Simulation summary

- rhombohedral GaSc3O6 (space group R-3): ensemble Monte Carlo (on r2SCAN's valleys corrected by HSE06) (remark: with couplings borrowed from higher states, still rising where the simulation ends) electron vd,max 0.40 10⁷ cm/s